DFT results

| compound | theory | added volume ΔV from the dopant [Å3] | energy left over after taking out the dopant atom [eV] | abs(ΔV) remaining after removal of the dopant [Å3] |
|---|---|---|---|---|
| phosphorus dopant replacing silicon at site 8 of atomic plane 4 (coordinated by 4 Si) at the interface between silicon and amorphous Ti<sub>0.50</sub>Si<sub>0.50</sub>, wide sample 1 | DFT (r2SCAN) | -3.73 | 3e-05 | 0.063 |
| Si<sub>0.5</sub>Ge<sub>0.5</sub>/amorphous Ti<sub>0.62</sub>(Si,Ge)0.38 interface (sample 1) with Ga in place of Si at site 2 of layer 4 (neighboring atoms: 2 Ge and 2 Si) | DFT (r2SCAN) | 0.992 | 0.0012 | 0.45 |
| B for Si in plane 1 (site 3, with 2 Ti, 1 Ge and 2 Si as neighbours) at a contact of amorphous Ti0.50(Si,Ge)0.50 on Si0.5Ge0.5, sample 16 | DFT (r2SCAN) | -13.0 | 0.0012 | 0.47 |
| P replacing Si in atomic layer 4 of the interface between amorphous Ti<sub>0.50</sub>(Si,Ge)0.50 and Si<sub>0.5</sub>Ge<sub>0.5</sub> (site 1, coordinated to 2 Ge and 2 Si, wide sample 4) | DFT (r2SCAN) | 0.544 | -6e-05 | 0.32 |
| As-doped a-Ti<sub>0.50</sub>Si<sub>0.50</sub>/Si contact (wide sample 7, dopant on Si site 23 in the film, next to 7 Ti + 2 Si) | DFT (r2SCAN) | 3.38 | 0.0016 | 0.049 |
| sample 10 of the Si/amorphous Ti<sub>0.50</sub>Si<sub>0.50</sub> junction with Si replaced by Sn at site 1 of the film (neighbour shell of 1 Ti and 3 Si) | DFT (r2SCAN) | 7.18 | 0.00039 | 0.0098 |
| Ga for Si in plane 2 (site 3, with 1 Ti and 4 Si as neighbours) at a contact of amorphous Ti0.50Si0.50 on Si, sample 7 | DFT (r2SCAN) | 1.13 | -0.00022 | 0.078 |
| a-Ti<sub>0.50</sub>(Si,Ge)0.50/Si<sub>0.5</sub>Ge<sub>0.5</sub> (contact sample 4, dopant: Sb on Ge, plane 4, site 3, NN: 1 Ge, 3 Si) | DFT (r2SCAN) | 9.27 | 0.00013 | 0.97 |